First-principles data

Q: What does PBE give for CdHg5S6 in Pm, #6?
A: The cell length a is 7.321 angstrom, the lattice parameter b is 4.232 angstrom, the cell parameter along the c axis is 10.36 angstrom, the crystal density is 6.766 g/cm3, the average distance from each atom to its closest neighbor is 2.586 angstrom and the β angle of the conventional unit cell is 90.05 °.